Computed values

compound  system  functional  remark  result
the reaction MoO2(acac)2* → MoO2(acac)* + acac* on Mo(111)  acac: acetylacetonate  rev-vdW-DF2  this method missed its lab check; no saddle, as the path falls straight to the products  activation energy along the proposed path, from the adsorbed reactant 0.10 eV; peak energy of the proposed reaction pathway with respect to the gaseous reactant -6.78 eV
splitting of surface-bound MoF5 into adsorbed MoF4 and one fluorine adatom on the silicon-terminated (112) face of tetragonal MoSi2 precovered with 7.3 hydrogen atoms per square nanometer  1.24 nm² cell  RPBE//rev-vdW-DF2  the surface itself rearranges; the layer rearranges into a higher form than its reference, and a lower one may exist; no saddle, as the path falls straight to the products; further bonds break past the saddle  activation energy along the proposed path, from the adsorbed reactant 0.25 eV
reaction Ru(CH3C(O)CHC(CH2)O)(acac)(CO)2* → Ru(acac)(CO)2* + CH3C(O)CHC(CH2)O* on Ru(0001)  acac: acetylacetonate  RPBE//rev-vdW-DF2  no saddle, as the path falls straight to the products  activation energy along the proposed path, from the adsorbed reactant 0.61 eV
the reaction Al(C2H5)Br2* → Al(C2H5)Br* + Br* on Al-terminated Al3Ta(110)  -  optB88-vdW//rev-vdW-DF2  the same calculation in rev-vdW-DF2 missed its lab check; no saddle was found on the path; the top lies below the separated reactants or products  activation energy along the proposed path, from the adsorbed reactant 0.28 eV; peak energy of the proposed reaction pathway with respect to the gaseous reactant -1.86 eV
splitting of surface-bound SiOC(CH3)(CHC(CH3)(O)) into surface-bound acac and one Si adatom on the (211) face of Ir  acac: acetylacetonate  optB88-vdW//rev-vdW-DF2  the same calculation in rev-vdW-DF2 missed its lab check; a much lower path may exist; an earlier saddle may be higher; no saddle, and the path may rise further  activation energy along the proposed path, from the adsorbed reactant 1.32 eV